Q: What does DFT-r2SCAN give for CdCu2SiSe3S (Pmn21, orthorhombic)?
A: The G is 27 GPa and the elastic modulus (E) is 72 GPa.

Task: estimate the DFT-r2SCAN result for Ru2Mg3La3 (C2/m, monoclinic).
Answer: G 21 GPa and elastic modulus (E) 54 GPa

Q: What does r2SCAN+rVV10 give for C5H3O5N3 (Pna21)?
A: The G is 7 GPa and the elastic modulus (E) is 19 GPa.

Task: estimate the DFT-r2SCAN result for C14 ZrAl2 (P63/mmc).
Answer: G 99 GPa and elastic modulus (E) 234 GPa